{"compound": "(10-11)-oriented Ir2Si3Se3 surface", "space_group": "R-3, no. 148", "method": "r2SCAN+rVV10", "surface energy [J/m2]": 1.28}
{"compound": "PtNi3", "space_group": "P6_3/mmc, no. 194", "method": "r2SCAN", "volume [Å³/atom]": 11.9}
{"compound": "HgSc2Se2S2", "space_group": "P-3m1", "method": "r2SCAN+rVV10", "calculated band gap [eV]": 1.13}
{"compound": "As4TeSe5", "space_group": "Cm", "method": "r2SCAN+rVV10", "formation energy [eV/atom]": -0.10}
{"compound": "KZr2V3O12", "space_group": "R-3c", "method": "r2SCAN", "magnetic moment [μB/atom]": 0.00}
{"compound": "AlScNiO4", "space_group": "P4_122, no. 91", "method": "r2SCAN+U", "density [g/cm³]": 4.44, "energy above competing phases [meV/atom]": 48}
{"compound": "WAl2N4", "space_group": "R-3, no. 148", "method": "r2SCAN+rVV10", "magnetic moment [μB/atom]": 0.00}
{"compound": "ZrTa2C3", "space_group": "C2/c", "method": "r2SCAN", "density [g/cm³]": 11.60, "energy above competing phases [meV/atom]": 0, "cohesive energy [eV/atom]": 8.23, "states at Fermi level [per eV per atom]": 0.26}
{"compound": "rhombohedral rubidium germanium iodide", "space_group": "R3m, no. 160", "method": "r2SCAN+rVV10", "binding energy of a hydrogen-like acceptor [meV]": 2.5, "orbital radius of a hydrogen-like acceptor [Å]": 112.0, "static permittivity that screens a point charge": 25.6}
{"compound": "lithium thiogallate", "space_group": "P3m1, no. 156", "method": "r2SCAN", "remark": "or more", "hole mass in the heaviest direction [mₑ]": 50}
{"compound": "B1 strontium oxide", "method": "PBEsol", "shear modulus [GPa]": 60, "Young's modulus [GPa]": 148, "measured": "shear modulus = 60.7 GPa (240 K, Hill average of single-crystal elastic constants), Young's modulus = 143 GPa (cubic, 293 K, polycrystal average from single-crystal data)"}
{"compound": "WScBaKO6", "space_group": "F-43m, no. 216", "method": "TASK", "calculated excess of the least direct gap over the band gap in TASK [eV]": 0.03}